Computed values

Formula; Space group; Method; ρ [g/cm^3]; ΔE vs. competing phases [meV/atom]; E_coh per atom [eV/atom]
Al2BiP; I-42d, tetragonal; r2SCAN meta-GGA; 4.77; 59; 3.53